optB88-vdW run on Ag₂In₃Sn (No. 12) finished: density of states within about 0.2 eV of the Fermi energy = 0.449 states/eV per atom
HSE06 run on CaPb₃ (No. 221) (remark: doubtful) finished: density of states within about 0.2 eV of the Fermi energy = 0.339 states/eV per atom, ⟨vF⟩ = 5.908 10⁵ m/s